First-principles data

| formula | symmetry | system | functional | remark | result |
|---|---|---|---|---|---|
| trigonal CdMgTe₂ | P3m1 | negative charge carriers (e⁻) | r²SCAN with spin–orbit coupling | - | 300 K Seebeck coefficient when doped to 1e+18 carriers per cubic centimeter -508 uV/K; 300 K Seebeck coefficient when doped to 1e+19 carriers per cubic centimeter -313 uV/K; 300 K Seebeck coefficient when doped to 1e+20 carriers per cubic centimeter -134 uV/K; 300 K Seebeck coefficient when doped to 1e+21 carriers per cubic centimeter -30 uV/K |
| orthorhombic Al₂Sr₃Si₂ | Immm | negative charge carriers (e⁻) | r²SCAN with spin–orbit coupling | The undoped crystal's own electrons and holes change the coefficient by 10 μV/K or more up to 10²¹ per cm³ at 300 K, up to 10²¹ at 600 K and up to 10²¹ at 900 K, and the second set's often at heavier doping and lower temperature too. Those values hang on the overlap, and on giving electrons and holes the same relaxation time. r2SCAN can close a real gap. HSE06 gives these bands no gap | 300 K Seebeck coefficient when doped to 1e+18 carriers per cubic centimeter -2 uV/K; 300 K Seebeck coefficient when doped to 1e+19 carriers per cubic centimeter -2 uV/K; 300 K Seebeck coefficient when doped to 1e+20 carriers per cubic centimeter -2 uV/K; 300 K Seebeck coefficient when doped to 1e+21 carriers per cubic centimeter -1 uV/K |
| orthorhombic AgCa₂Si₃ | Fmmm | negative charge carriers (e⁻) | r²SCAN with spin–orbit coupling | The undoped crystal's own electrons and holes change the coefficient by 10 μV/K or more up to 10²⁰ per cm³ at 300 K, up to 10²¹ at 600 K and up to 10²¹ at 900 K, and the second set's often at heavier doping and lower temperature too. Those values hang on the overlap, and on giving electrons and holes the same relaxation time. r2SCAN can close a real gap. HSE06 gives these bands no gap | 300 K Seebeck coefficient when doped to 1e+18 carriers per cubic centimeter -4 uV/K; 300 K Seebeck coefficient when doped to 1e+19 carriers per cubic centimeter -4 uV/K; 300 K Seebeck coefficient when doped to 1e+20 carriers per cubic centimeter -4 uV/K; 300 K Seebeck coefficient when doped to 1e+21 carriers per cubic centimeter -11 uV/K |
| orthorhombic BaSbO₂Cl | Cmcm | negative charge carriers (e⁻) | r²SCAN with spin–orbit coupling | - | 300 K Seebeck coefficient when doped to 1e+18 carriers per cubic centimeter -561 uV/K; 300 K Seebeck coefficient when doped to 1e+19 carriers per cubic centimeter -364 uV/K; 300 K Seebeck coefficient when doped to 1e+20 carriers per cubic centimeter -179 uV/K; 300 K Seebeck coefficient when doped to 1e+21 carriers per cubic centimeter -37 uV/K |
| trigonal PdZnTeO₆ | P3̄1c | negative charge carriers (e⁻) | r²SCAN with spin–orbit coupling | - | 300 K Seebeck coefficient when doped to 1e+18 carriers per cubic centimeter -680 uV/K; 300 K Seebeck coefficient when doped to 1e+19 carriers per cubic centimeter -482 uV/K; 300 K Seebeck coefficient when doped to 1e+20 carriers per cubic centimeter -286 uV/K; 300 K Seebeck coefficient when doped to 1e+21 carriers per cubic centimeter -110 uV/K |
| Ba3Ga2N4 | Pnna | electrons | r²SCAN with spin–orbit coupling | - | 300 K Seebeck coefficient when doped to 1e+18 carriers per cubic centimeter -384 uV/K; 300 K Seebeck coefficient when doped to 1e+19 carriers per cubic centimeter -196 uV/K; 300 K Seebeck coefficient when doped to 1e+20 carriers per cubic centimeter -62 uV/K |
| orthorhombic Sb₂O₆S | P2₁2₁2 | negative charge carriers (e⁻) | r²SCAN with spin–orbit coupling | - | 300 K Seebeck coefficient when doped to 1e+18 carriers per cubic centimeter -590 uV/K; 300 K Seebeck coefficient when doped to 1e+19 carriers per cubic centimeter -394 uV/K; 300 K Seebeck coefficient when doped to 1e+20 carriers per cubic centimeter -210 uV/K; 300 K Seebeck coefficient when doped to 1e+21 carriers per cubic centimeter -89 uV/K |
| monoclinic Ga₂ZnSe₂S₂ | C2 | negative charge carriers (e⁻) | HSE06 with spin–orbit coupling | - | 300 K Seebeck coefficient when doped to 1e+18 carriers per cubic centimeter -293 uV/K; 300 K Seebeck coefficient when doped to 1e+19 carriers per cubic centimeter -121 uV/K; 300 K Seebeck coefficient when doped to 1e+20 carriers per cubic centimeter -33 uV/K |
| trigonal Zn₂Cu₂Ca₃As₄ | P3̄m1 | p-type carriers | r²SCAN with spin–orbit coupling | The undoped crystal's own electrons and holes change the coefficient by 10 μV/K or more up to 10¹⁸ per cm³ at 300 K, up to 10¹⁹ at 600 K and up to 10²⁰ at 900 K, and the second set's often at heavier doping and lower temperature too. Those values hang on the gap, and on giving electrons and holes the same relaxation time. r2SCAN usually makes a gap too narrow. HSE06 gives these bands a gap of 0.61 eV | 300 K Seebeck coefficient when doped to 1e+18 carriers per cubic centimeter 302 uV/K; 300 K Seebeck coefficient when doped to 1e+19 carriers per cubic centimeter 190 uV/K; 300 K Seebeck coefficient when doped to 1e+20 carriers per cubic centimeter 69 uV/K |
| UN2 | Fm-3m | holes | r²SCAN with spin–orbit coupling | The undoped crystal's own electrons and holes change the coefficient by 10 μV/K or more up to 10¹⁸ per cm³ at 600 K and up to 10²⁰ at 900 K, and the second set's often at heavier doping and lower temperature too. Those values hang on the gap, and on giving electrons and holes the same relaxation time. r2SCAN usually makes a gap too narrow. HSE06 gives these bands a gap of 1.35 eV | 300 K Seebeck coefficient when doped to 1e+18 carriers per cubic centimeter 717 uV/K; 300 K Seebeck coefficient when doped to 1e+19 carriers per cubic centimeter 519 uV/K; 300 K Seebeck coefficient when doped to 1e+20 carriers per cubic centimeter 323 uV/K; 300 K Seebeck coefficient when doped to 1e+21 carriers per cubic centimeter 144 uV/K |
| LiInO2 | I41/amd | holes | r²SCAN with spin–orbit coupling | - | 300 K Seebeck coefficient when doped to 1e+18 carriers per cubic centimeter 680 uV/K; 300 K Seebeck coefficient when doped to 1e+19 carriers per cubic centimeter 482 uV/K; 300 K Seebeck coefficient when doped to 1e+20 carriers per cubic centimeter 284 uV/K; 300 K Seebeck coefficient when doped to 1e+21 carriers per cubic centimeter 100 uV/K |
| tetragonal Ba₅Sb₂O₂ | P4/mmm | negative charge carriers (e⁻) | HSE06 with spin–orbit coupling | - | 300 K Seebeck coefficient when doped to 1e+18 carriers per cubic centimeter -337 uV/K; 300 K Seebeck coefficient when doped to 1e+19 carriers per cubic centimeter -158 uV/K; 300 K Seebeck coefficient when doped to 1e+20 carriers per cubic centimeter -49 uV/K |